{"formula": "As1 Pt3 Y1", "sg": "No. 107", "xc": "r2SCAN+SOC", "electronic DOS in a window of about ±0.2 eV centered on the Fermi energy [states/eV per atom]": 0.394}
{"formula": "Au2 Cu1 Ga1 Sc4", "sg": "No. 166", "case": "(11-20) surface plane, 11.7 Å film", "xc": "HSE06", "remark": "doubtful: it includes the strain energy of another functional's geometry", "surface formation energy [J/m^2]": 1.28}
{"formula": "Ga1 Ir1 Sc1", "sg": "No. 189", "case": "(10-10) surface plane, 18.2 Å film", "xc": "vdW-DF-C09", "electron work function [eV]": 3.21}
{"formula": "Ca1 Ge2 Pt4", "sg": "No. 136", "xc": "PBEsol", "remark": "without LO-TO splitting", "highest-frequency Γ mode without LO–TO splitting [cm^-1]": 243}
{"formula": "Rh2CuAl8", "sg": "C2/m", "case": "neutral Cu-on-Rh antisite, 33-atom cell", "xc": "r2SCAN", "electronic DOS in a window of about ±0.4 eV centered on the Fermi energy [states/eV per atom]": 0.255}
{"formula": "Hf3 S4 Se6 Ti2", "sg": "No. 8", "case": "nanosheet, 1 layer", "xc": "HSE06+D3(BJ)", "EA [eV]": 5.15}
{"formula": "Al5 Co1 Cu2 Rh2", "sg": "No. 38", "case": "(010) surface plane, 6.3 Å film", "xc": "EV93", "electronic DOS in a window of about ±0.2 eV centered on the Fermi energy [states/eV per atom]": 0.419, "spin polarization near the Fermi level [%]": 3.17, "maximum local spin moment [Bohr magnetons]": 0.475}
{"formula": "In2 P1 Pt8", "sg": "No. 65", "case": "Ag on the In site (Ag_In), 1 in 6", "xc": "r2SCAN", "energy of substitution [eV]": 2.06}
{"formula": "As1 Bi1 Ga4 P2", "sg": "No. 111", "xc": "PBEsol+D3", "alloy formation enthalpy from the P-43m parent compounds Ga4As3Bi and Ga4P3Bi [meV per atom]": 2.415}
{"formula": "lutetium niobate", "sg": "No. 12", "xc": "MACE-MPA-0 (machine-learned potential)", "formation energy [eV per atom]": -3.27}
{"formula": "SrPd2Ga", "sg": "P63/mmc", "case": "(10-10) surface, 11.3 Å film", "xc": "r2SCAN", "electron work function [eV]": 3.31}
{"formula": "TiNiCo2Al10", "sg": "I4/mmm", "xc": "MACE-MPA-0 (machine-learned potential)", "average volume per atom [Å³ per atom]": 14.9}